1. amorphous SiO2 with 4.1×10¹⁴ OH/cm², reaction O-H* + Mo(C6H6)2 → O-Mo(C6H6)(C6H6·H)* at a full inhibitor layer of acetic acid (bound by AcOH + OH* → C2H3O2* + H2O; 3.4 per nm²), 1.45 nm² cell: optB88-vdW//r2SCAN+rVV10 (remark: not checked against measurements; one patch of a glass that a learned potential made; the slab has a lower form) activation barrier (from the adsorbed state) 2.55 eV
2. (111) surface of silicon with one H atop every top-layer Si atom, etch step (*Si)SiBr3 + Br2(g) → *SiBr + SiBr4(g) (Br2 breaking the last Si-Si back bond), 1.15 nm² cell: HSE06-D3(BJ)//r2SCAN+rVV10 (remark: r2SCAN+rVV10 missed its lab check on barriers; a lower path may exist) activation barrier (from the adsorbed state) 1.58 eV, transition-state energy (relative to the separated reactants) 1.15 eV, reverse barrier (from the adsorbed products) 3.71 eV, overall barrier (largest rise from any state to a later one, desorption included) 1.58 eV